Calculations on gaseous LaCl3(thf) (name: trichloro(tetrahydrofuran)lanthanum) with ωB97X-D3(BJ) yield a maximum bond angle θ(Cl-La-O) of 101 degrees.